Computed values

When NHNH(a) → 2 NH(a) over Pt(111) is calculated with RPBE//rev-vdW-DF2 (remark: not checked against measurements), the ΔrE for separately adsorbed species is -1.08 eV.
When CHCHCCH(O)CH₂CH₂CC(ads) → CHCHCCH(O)CH₂CHCC(ads) + H(ads) on the Rh(100) surface is calculated with RPBE//rev-vdW-DF2 (remark: not checked against measurements), the ΔrE for separately adsorbed species is 0.66 eV.
We ran r²SCAN+rVV10//rev-vdW-DF2 on AlClF(ads) → AlF(ads) + Cl(ads) on Al-terminated NiAl(100) (remark: this method puts whole depositions too far uphill) and found that its ΔrE for separately adsorbed species is -0.41 eV.
We ran optB88-vdW//rev-vdW-DF2 on the reaction HfCp2(NH)* → HfCp(NH)* + (Cp)* on Hf/N-terminated HfN(100) (remark: this method puts whole depositions too far uphill; an adsorbate's ring lies on the surface, and has nearly left its metal) and found that its ΔrE for separately adsorbed species is -0.27 eV.
We ran r²SCAN+rVV10 on the reaction Si-N + H2 → Si-H + H-N of one molecule with one Si-N bond in hydrogenated amorphous silicon carbonitride (SiCN:H) with 21% H (modelled as Si46N32C26H28) (at one 1.87 Å bond picked for a low transition state, with the attacked Si bonded to 3 N and 1 C, and the leaving N to 3 Si at angles of 108° and 133° to the bond) (remark: this method missed its lab check on reaction energies; the glass is a bond-switching model; this glass's gap and easiest reactions may be those of defects) and found that its ΔE_rxn (vs. free molecule + empty glass, negative = favourable) is -0.71 eV.
We ran optB88-vdW//rev-vdW-DF2 on the reaction Ta(N(CH3)2)5* + H* → Ta(N(CH3)2)4* + HN(CH3)2* on N-terminated ε-TaN(10-11) (remark: this method puts whole depositions too far uphill) and found that its ΔrE for separately adsorbed species is -1.63 eV.
When the decomposition of surface-bound HCOOH to surface-bound COOH and H on Mo(321) with 10.8 coadsorbed F atoms per nm² (1.11 nm² cell) is calculated with optB88-vdW//rev-vdW-DF2 (remark: not checked against measurements; the layer rearranges into a higher form than its reference, and a lower one may exist), the ΔrE for separately adsorbed species is 0.11 eV.
When the dissociation of adsorbed CH₃CHCH₂ into adsorbed CH₂CHCH₂ and H on the N/Ti-terminated TiN(100) surface is calculated with rev-vdW-DF2 (remark: not checked against measurements), the ΔrE for separately adsorbed species is 0.42 eV.
We ran r²SCAN+rVV10//rev-vdW-DF2 on the dissociation of adsorbed CH₃CH(CH₃)NC(CH)NCH(CH₃)CH₃ into adsorbed CH₃CH(CH₃)NC(C)NCH(CH₃)CH₃ and H on the Co/Si-terminated CoSi₂(110) surface (remark: not checked against measurements) and found that its ΔrE for separately adsorbed species is -0.07 eV.
We ran PBE0-D3(BJ) on r²SCAN+rVV10 geometries on the reaction Si-O + H2 → Si-H + H-O of one molecule with one Si-O bond in SiO₂ glass of ordinary density modelled by the bond-switching method (at one 1.6 Å bond picked as typical, with the attacked Si bonded to 4 O, and the leaving O to 2 Si at an angle of 147° to the bond) (remark: the same calculation in r2SCAN+rVV10 missed its lab check on reaction energies; the glass is a bond-switching model) and found that its ΔE_rxn (vs. free molecule + empty glass, negative = favourable) is 1.39 eV.
We ran optB88-vdW//rev-vdW-DF2 on CH₂CH₂CO(ads) → CHCH₂CO(ads) + H(ads) on the Ir(100) surface (remark: not checked against measurements) and found that its ΔrE for separately adsorbed species is -0.17 eV.
When the reaction Ni(dmap)2* → Ni(CH3N(CH3)CH2C(CH3)O)(dmap)* + H* on Ni/Si-terminated NiSi(111) (dmap: 1-dimethylamino-2-propoxide) is calculated with optB88-vdW//rev-vdW-DF2 (remark: this method puts whole depositions too far uphill), the ΔrE for separately adsorbed species is 0.38 eV.
We ran rev-vdW-DF2 on the reaction CH3OH* + Br* → CH3O* + HBr* on W(110) (remark: not checked against measurements) and found that its ΔrE for separately adsorbed species is 1.02 eV.
We ran optB88-vdW//rev-vdW-DF2 on Si₃H₈(ads) → SiH₃SiH₂SiH₂(ads) + H(ads) on Si-terminated NbSi₂(101̄2), CH₃-precovered at 7.8 nm⁻² (1.53 nm² cell) (remark: not checked against measurements; the surface itself rearranges; it may split as it lands; an adsorbed state may be short-lived; may include a further rebuilding of the surface) and found that its ΔrE for separately adsorbed species is -0.14 eV.
When the reaction Cu(C2H5)* → Cu* + C2H5* on Al/Cu-terminated θ-CuAl2(101) is calculated with rev-vdW-DF2 (remark: this method puts whole depositions too far uphill), the ΔrE for separately adsorbed species is -0.26 eV.
We ran optB88-vdW//rev-vdW-DF2 on decomposition of Si₃H₈* to SiH₃SiH₂* + SiH₃* on C54-structured TiSi₂(111) with Si termination and a precoverage of 1.7 C₆H₆/nm² (1.82 nm² cell) (remark: not checked against measurements; a pose with a barely broken bond is lower; an adsorbed state may be short-lived; it may split as it lands) and found that its ΔrE for separately adsorbed species is -0.46 eV.
When the ligand transfer F* + Ga(CH3)3 → CH3* + GaF(CH3)2, which hands CH3 to a top Sn atom (originally bonded to 6 F) on (001) facet of SnF₄ (1.65 nm² cell) is calculated with RPBE//r²SCAN+rVV10 (remark: not checked against measurements), the net reaction energy including product desorption, relative to the separated reactants is -1.14 eV, the reaction energy before product desorption, relative to the separated reactants is -1.34 eV and the E_des of the gaseous product is 0.20 eV.
When dissociation of adsorbed cyclo[CCCCHCHCH] into cyclo[CCCCCHCH]* and H* on Si/Ti-terminated Ti₅Si₃(0001) is calculated with optB88-vdW//rev-vdW-DF2 (remark: not checked against measurements; the program warned about an electronic state), the ΔrE for separately adsorbed species is 0.32 eV.
We ran RPBE//rev-vdW-DF2 on splitting of Al(C₂H₅)₃Cl* into Al(C₂H₅)₂Cl* + C₂H₅* on the mixed aluminum/ruthenium-terminated RuAl(110) surface (remark: this method puts whole depositions too far uphill; a bond is so stretched that an adsorbate may be little more than its pieces) and found that its ΔrE for separately adsorbed species is -0.98 eV.
We ran rev-vdW-DF2//r²SCAN+rVV10 on the reaction N-H* + VCl4 → N-VCl3* + HCl (first ligand exchange) on β-Si3N4(0001) with 6.0 NH2 and 6.0 NH per nm² (1.50 nm² cell) (remark: not checked against measurements; other bonds change too) and found that its overall reaction energy, from separated reactants to separated products is -0.22 eV, its reaction energy ΔE, separated reactants → adsorbed products (before desorption) is -0.99 eV and its product desorption energy is 0.77 eV.
When Mo(NH₂)(CO)₄* decomposition to Mo(NH)(CO)₄* + H* over Mo/N-terminated β-Mo₂N(001) is calculated with rev-vdW-DF2 (remark: this method puts whole depositions too far uphill; a ligand is bound by another atom than usual), the ΔrE for separately adsorbed species is 0.28 eV.
We ran r²SCAN+rVV10//rev-vdW-DF2 on cyclo[C(CH(CH₃)₂)CHCHC(CH₃)(O)CHCH](ads) + O(ads) → cyclo[C(C(CH₃)₂)CHCHC(CH₃)(O)CHCH](ads) + OH(ads) on Ru(101̄1) (remark: not checked against measurements) and found that its ΔrE for separately adsorbed species is 0.01 eV.
When the reaction Co(CH3CH(CH3)NCHCNCH(CH3)CH3)* → Co* + CH3CH(CH3)NCHCNCH(CH3)CH3* on Co/Si-terminated CoSi(100) precovered with 12.8 Si per nm² (1.56 nm² cell) is calculated with RPBE//rev-vdW-DF2 (remark: this method puts whole depositions too far uphill; the surface itself rearranges; the layer rearranges into a higher form than its reference, and a lower one may exist), the ΔrE for separately adsorbed species is -0.35 eV.
When the ScSi(010) surface reaction cyclo[CCHCHCHCH](ad) → cyclo[CCCHCHCH](ad) + H(ad) (Sc/Si-terminated, axis convention c < a < b) is calculated with RPBE//rev-vdW-DF2 (remark: not checked against measurements), the ΔrE for separately adsorbed species is 0.40 eV.
We ran optB88-vdW//rev-vdW-DF2 on the reaction cyclo[C(CH3)(Si)CHCHCHCH]* → (MeCp)* + Si* on Si-terminated HfSi(210) (axes b < c < a) (remark: not checked against measurements) and found that its ΔrE for separately adsorbed species is -0.97 eV.
We ran r²SCAN+rVV10//rev-vdW-DF2 on the reaction Al(acac)Cl* → Al(acac)* + Cl* on Al/Cu-terminated η2-CuAl(001) (axes b < c < a) (acac: acetylacetonate) (remark: this method puts whole depositions too far uphill) and found that its ΔrE for separately adsorbed species is 0.77 eV.
When the etch step (*Si)3CH + OH(g) → (*Si)3C• + H2O(g) (OH• taking H) on 4H-SiC(000-1), with one H on each top C atom (0.98 nm² cell) is calculated with HSE06-D3(BJ)//r²SCAN+rVV10 with a CCSD(T) cluster correction (remark: not checked against measurements; on the hexagonally stacked one of this polytype's two terraces), the net reaction energy including product desorption, relative to the separated reactants is -0.81 eV, the reaction energy before product desorption, relative to the separated reactants is -1.08 eV and the E_des of the gaseous product is 0.27 eV.
We ran ωB97M-V//r²SCAN+rVV10 on the ligand transfer F* + SiCl2(CH3)2 → Cl* + SiFCl(CH3)2, which hands Cl to a top Ga atom (originally bonded to 5 F) on GaF₃(011̄2) at its fivefold site (2.01 nm² cell) (remark: not checked against measurements; the ligand ends on another atom) and found that its ΔEr from the lowest-energy bound state found to the separated products is 1.35 eV.
We ran r²SCAN+rVV10 on the reaction SiH2Cl* → SiHCl* + H* (decomposition of an adsorbed fragment; the group's H moves to a surface Si atom that is three or more bonds from its site, and its Si atom bonds to a surface Si atom that is two bonds from its site) at the two atoms of one dimer (Si-SiH2Cl and Si-Cl) on otherwise clean silicon(001)-2×1, strained by +3.0% in-plane (2.51 nm² cell) (remark: not checked against measurements; a bare dimer is flat rather than buckled in some state; on this stretched face a flat dimer may be lower; the reference surface relaxed to a lower form) and found that its ΔrE is -0.84 eV.
When the etch step (*Ge)GeH3 → *GeH + GeH2(g) (GeH2 leaving; once the site has reacted with 2 H2) on H-terminated Ge(110) (one H per surface Ge atom) (1.36 nm² cell) is calculated with r²SCAN+rVV10 (remark: this method missed its lab check on desorption; may include the relief of strain in an etched pit), the energy change on reaction to the separated products is 1.67 eV.
When cyclo[CH₂CH₂CH₂CH₂CH]* + * → cyclo[CH₂CH₂CH₂CHCH]* + H* on Al-terminated ZrAl₃(110) in the D0_23 structure is calculated with rev-vdW-DF2 (remark: not checked against measurements), the ΔrE for separately adsorbed species is 0.02 eV.
We ran rev-vdW-DF2//r²SCAN+rVV10 on the reaction SiH2Cl* → SiH2* + Cl* (decomposition of an adsorbed fragment; the group's Cl moves to a surface Si atom that is three or more bonds from its site, and its Si atom bonds to a surface Si atom that is two bonds from its site) at the two atoms of one dimer (Ge-SiH2Cl and Ge-Cl) on otherwise bare Si(001)-(2×1) (2.36 nm² cell) (remark: not checked against measurements; a state with two lone dangling bonds may have a lower, spin-polarized form; the reference surface relaxed to a lower form) and found that its ΔrE is -0.34 eV.